Simulation summary

DFT-PBE predicts that Hf1 O6 Pb2 Ti1 (R3m) has a formation enthalpy of -2.45 eV/atom.